DFT results

crystal & space group & system & theory & result \\
\hline
YInTeSe(11-20) slab & R3m & t$_{film}$ = 6.3 Å & DFT (PBEsol) & γ$_{surf}$ 0.6 J m⁻² \\
Cu2Al3 & Immm & neutral Cu vacancy, 35-atom cell & DFT (PBEsol) & average displacement of first-nearest-neighbor atoms away from the defect site -0.018 Å; max. displacement of host atoms 0.099 Å \\